At the DFT-r2SCAN level, MgPtAl (P4/nmm, tetragonal) shows an average volume per atom of 17.5 Å^3/atom.